DFT results

Formula; Symmetry; observed; Theory; Volumetric mass density [g/cc]; E_hull (compound itself excluded from the hull) [meV/atom]
monoclinic Co(OH)3; P21; Co(OH)3 (phase not stated): density 4.46 g/cm³; r2SCAN+U+rVV10; 3.83; 1